First-principles data

Task: estimate the VASP (PBEsol with hybrid band edges) result for WSe2, doped with 10^18.5 cm⁻³ Nb, grown at 800 °C with anion share 0.6 and 10^−4 bar of hydrogen, annealed at 675 °C.
Answer: log10 hole carrier concentration (cm-3) 17.77, acceptor ionization energy EA 0.139 eV, log10 concentration at the solubility limit (at./cm³) 20.59 and supersaturation (μ − μ_sat) -0.943 eV

Q: What does r2SCAN+rVV10 give for AcBrS (Pbca, orthorhombic)?
A: The enthalpy of formation is -2.49 eV/atom.

Q: What does r2SCAN+U give for CeLa2O4S (R-3m, rhombohedral)?
A: The magnetization M is 0.00 μ_B/atom.

Task: estimate the r2SCAN+rVV10 result for TiNiSi-type LaPdSn.
Answer: magnetization M 0.00 μ_B/atom

Q: What does DFT (r2SCAN) give for Pd3Tl (R-3m)?
A: The enthalpy of formation is -0.23 eV/atom.

Q: What does HSE (32% exact exchange) with Kumagai-Oba charge correction give for tin-doped Al39Ga9N48 subjected to +1% strain?
A: The depth of E(+/−) is 0.726 eV, the U value of the defect is -0.220 eV and the defect photoionization energy is 2.15 eV.

Q: What does DFT (r2SCAN) give for ThNF (R-3m)?
A: The magnetization M is 0.00 μ_B/atom.

Task: estimate the r2SCAN+rVV10 result for Br3GeRb (Pc, monoclinic).
Answer: calculated E_gap 1.87 eV
When Br3GeRb (perovskite) is measured, the band gap is 2.74 eV.

Task: estimate the RPBE result for the (010) surface plane of BCu2Gd2Pt6 (Amm2, orthorhombic).
Answer: ΔE_ads(CH3) at the RPBE level 0.14 eV

Task: estimate the DFT (r2SCAN) result for α-spodumene (AlLiO6Si2).
Answer: electronic dielectric permittivity εel (r2SCAN meta-GGA) 2.76

Q: What does DD-RSH-CAM give for IOSc (C2/m, monoclinic)?
A: The calculated fundamental gap at the DD-RSH-CAM level is 3.94 eV.

Task: estimate the r2SCAN+rVV10 result for Ge2TeSeS2 (C2).
Answer: mean atomic volume 27.3 Å^3/atom

Q: What does hybrid DFT (HSE06) give for F2S2Zn3 (C2/c, monoclinic)?
A: The calculated lowest direct bandgap is 3.83 eV.

Q: What does DFT-PBE give for Ca3Ir (Pm-3m, cubic)?
A: The density ρ is 4.99 g/cc, the energy relative to competing phases is 322 meV per atom, the E_coh is 3.23 eV/atom and the electronic density of states at the Fermi level N(EF) is 1.15 per eV per atom.

Task: estimate the DFT (r2SCAN) result for Ru: the Ru(0001) surface with 1 C, 2 N and 2 H added, structure 787f91.
Answer: energy relative to the starting structure -3.91 eV

Q: What does DFT (r2SCAN) give for melilite-type Ca2Ge2MgO7?
A: The enthalpy of formation is -2.57 eV/atom.

Task: estimate the DFT (r2SCAN) result for MgTh (Pm-3m, cubic).
Answer: magnetization M 0.00 μ_B/atom

Task: estimate the DFT (r2SCAN) result for NiScSi (Pnma, orthorhombic).
Answer: magnetization M 0.00 μ_B/atom

Q: What does PET-MAD, on a structure that it relaxed and DFT didn't give for the (010) surface plane of ErIn2Ni (Cmcm, orthorhombic)?
A: The ΔE_ads of C* (MLFF energy, MLFF-optimised geometry) is 2.34 eV, the CH3 adsorption energy from relaxation with a machine-learned potential is 0.31 eV and the adsorption energy difference E_ads(C) − E_ads(CH3) from MLIP relaxations is 2.04 eV.

Q: What does r2SCAN+rVV10, averaged at 300 K give for CdO8ThV2 (I-4m2, tetragonal)?
A: The average effective mass of holes is 4.87 mₑ.

Task: estimate the DFT (r2SCAN) result for Ba2ScRh3 (R-3m).
Answer: density ρ 7.87 g/cc, energy relative to competing phases 189 meV per atom, E_coh 4.38 eV/atom and electronic density of states at the Fermi level N(EF) 0.55 per eV per atom

Q: What does our DFT code (PBEsol) give for Si: silicon with 1 C added and 3 Si removed, in charge state −2, structure 71d514?
A: The energy relative to the starting structure is 0.12 eV.

Q: What does DFT (r2SCAN) give for AsNiSc (F-43m, cubic)?
A: The enthalpy of formation is -1.08 eV/atom.

Q: What does hybrid DFT (HSE06) give for AlO2Tl (C222_1, orthorhombic)?
A: The enthalpy of formation is -2.05 eV/atom.